DFT results

According to r2SCAN+rVV10, a shorted BaTiO$_3$-based FeCAP (P4mm phase, (001) orientation) with Fe(001) electrodes (TiO$_2$-terminated film of 17 cation planes, bcc Fe electrodes coherently strained to the film, sharp interfaces, monodomain) (remark: this method missed its lab check; carriers spilled into the film in r2SCAN+rVV10, so barriers and fields reflect a pinned band edge, not the interface; includes any change in the interface's bonding) has a Φ$_n$(P away from electrode) − Φ$_n$(P toward electrode) of 0.25 eV, a change in electron Schottky barrier height on polarization reversal, scaled to a thick film (P away from minus toward the electrode) of 0.29 eV and an eff. screening length of 0.037 angstrom. At the HSE06 ΔSCF on r2SCAN+rVV10 geometries level, a surface Al atom (bonded to 3 O, and to Cl of the adsorbate; 0.5 Å above the adsorbate-free surface's top heavy atom) beside the adsorbed product of the step SiMe3Cl → SiMe3* + Cl* on bare α-Al2O3(0001) (coverage 0.73 per nm²) (remark: its lab check passed, but had no case like this; the product may have lower forms) shows an Al 2p3/2 core-level shift with respect to the substrate line of -0.75 eV. At the PBEsol level, the asymmetric 47° grain boundary (-3 7 -6)/(-3 1 -6) in C11b MoSi2 (remark: not checked against measurements; a lower structure may exist) shows a grain boundary formation energy of 2.24 J m-2. At the PBEsol (partly with r2SCAN force constants) + T-matrix and Boltzmann transport level, substitutional Na (Na$_{C}$) in C (Fd-3m, cubic) (+1 charge state with 2 unpaired e⁻, excluding scattering by free carriers) (remark: the same calculation in r2SCAN missed its lab check on dopants that give free carriers; leaves out scattering by the defect's spin or reorientation; rough, as it's largely extrapolated to long waves; rough, as its spin state depends on the k-points; sensitive to a small gap between the defect's levels) shows a κ$_L$ at 300 K with 1 × 10²¹ defects/cm³ of 154 W/(m·K). At the r2SCAN on r2SCAN+rVV10 geometries level, a C atom (bonded to H and 2 C, and to Ir of the surface; C-C 1.44 to 1.45 Å, C-surface Ir 2.34 Å) of intact adsorbed CoCp2 on adsorbate-free Ir(111) (θ = 0.98 nm⁻²) (remark: partly dissociated, with a bond stretched by over 18%) shows a Bader charge on C in the ground state of -0.14 e, a net Bader charge of the core-ionized carbon atom, core-hole charge included of -1.19 e and a Bader electrons gained by the adsorbate upon core-hole creation (overestimates the charge transfer) of 0.90. At the ωB97M-V//ωB97X-D3(BJ) level, gaseous Sc(SH)2 (name: bis(sulfanyl)scandium) shows a change in cation energy upon geometry optimization from the neutral structure of -0.42 eV and a negative-ion energy change on relaxing from the neutral's geometry of -0.08 eV. According to HSE06 on r2SCAN geometries, heavily doped InP (F-43m) with 3.7% substitution of P by C ([C] = 7.3×10²⁰ cm⁻³) (ordered neutral dopants, r2SCAN+rVV10 lattice parameters of the pristine host, spin-orbit coupling neglected) (remark: not checked against measurements) has a penetration of the Fermi level into the valence band of 0.202 eV and a depth of the Fermi level below the CBM of 1.446 eV. At the HISS level, oxygen-vacancy–fluorine complex near the interface of an amorphous HfO$_2$ film on amorphous InGaZn$_4$O$_7$ (5.4 Å into the a-HfO$_2$ from interface 1) (remark: one site in one model; the defect moves or rebonds away from this site; a lower structure may be missing; not checked against measurements) shows a passivation energy with respect to molecular F$_2$ for E$_F$ at midgap of amorphous InGaZn$_4$O$_7$ (exothermic < 0) of -2.06 eV and an energy of reaction for passivation from HF with 1/2 H$_2$ given off, Fermi energy at midgap of amorphous InGaZn$_4$O$_7$ (negative = exothermic) of 0.98 eV.